Simulation summary

When RuNiAl₂ in P4/mmm (+1% equibiaxial strain in (110)) is calculated with RPBE, the average volume per atom is 13.3 A^3/atom.

We ran HSE06@PBE on BaAl₂HfO₆ in Imm2 (in the SrAl₂HfO₆ lattice) and found that its calculated Eg is 5.69 eV.

When Ge₂Si in P3m1 (under uniaxial strain of +0.75% in the [11-20] direction) is calculated with DFT (PBEsol), the a-axis lattice constant is 3.963 Å, the c-axis lattice parameter is 19.35 Å, the theoretical density is 4.356 g/cm3, the mean distance to the closest neighbouring atom is 2.413 Å, the shortest Si nearest-neighbour distance is 2.399 Å and the longest Si–neighbour distance in the first coordination sphere is 2.425 Å.

We ran DFT (PBEsol) on Ag₂PdH₂ in I4/mmm and found that its density of electronic states g(E) within roughly 0.2 eV on either side of the Fermi level is 0.182 states/eV per atom, its ħω_p (directional average) is 5.096 eV, its ab-plane unscreened plasma frequency is 5.556 eV, its intraband plasma frequency ωp (E ∥ c) is 4.023 eV, its ρ0λ averaged over transport directions is 15.30 10⁻¹⁶ Ω m² and its in-plane ρλ product is 12.06 10⁻¹⁶ Ω m².